Computed values

## tetragonal S5 Sn1 Sr4 (I4)
r²SCAN+rVV10 results
spontaneous polarization: 11.2 μC/cm²
ferroelectric switching barrier (upper bound): 6.7 meV/atom
polar double-well depth (upper bound): 6.7 meV/atom
upper bound on the ideal switching field: 5.9 MV/cm
total-energy difference E(nonpolar reference) − E(polar): 6.7 meV/atom

## tetragonal F1 S1 Sm1 (P4/nmm), evaluated at temperature T = 300 K
r2SCAN meta-GGA results
a-axis lattice thermal conductivity: 5.8 W/(m K)
phonon thermal conductivity along b: 5.8 W/(m K)
c-axis lattice thermal conductivity: 4.8 W/(m K)